DFT results

According to DFT-r2SCAN, rhombohedral ordered ZnSnS$_{1.5}$Se$_{0.5}$ (space group No. 160) (remark: doubtful: it relaxed to a cell whose proportions differ from the given one's by over 8%) has a volume of 26.9 Å³ per atom.